Simulation summary

At the DFT-PBEsol level, VWCN (space group P3m1) (+0.8% uniaxial strain along [11-20]) shows a DOS near E_F (about ±0.2 eV) of 0.226 states/eV per atom, a mean Fermi velocity ⟨v_F⟩ of 2.728 10⁵ m/s, an E(ε) − E(0) of 1.086 meV/atom and a longitudinal stress in uniaxial tension (+) or compression (−) of 4.654 GPa.
According to DFT-HSE06, Cs3Rb2CuSb2 (space group R-3m) (+1.5% shear strain between [0001] and [11-20]) has a calculated energy gap of 1.60 eV.
According to DFT (LDA), lutetium tantalum oxide (LuTaO4) (space group I-4m2) (remark: without LO-TO splitting) has a highest optical phonon frequency at Γ of 717 cm^-1.
According to r²SCAN+D3(BJ)-ATM, alpha-cristobalite GeO2 (biaxial ε_∥ = +1%, (110) plane) (remark: without LO-TO splitting) has a highest optical phonon frequency at Γ of 946 cm^-1. As measured, unstrained GeO2 (rutile, P42/mnm) has a highest zone-centre phonon of 870 cm⁻¹ (B2g Raman).